{"compound": "YFe4Sn6(001) slab", "space_group": "I-42m", "system": "4.7 Å thick", "method": "r2SCAN", "net moment [μB per atom]": 1.2}